Calculated properties

ordered AlSe0.75S0.25 (P3m1)
functional: r2SCAN+D3(BJ)
hole eff. mass (directional harmonic avg.): 0.547 m₀

ordered GdGa0.5Al0.5O3 (Cm)
functional: MACE-MPA-0 (machine-learned potential)
remark: without LO-TO splitting
highest-frequency Γ mode without LO–TO splitting: 659 1/cm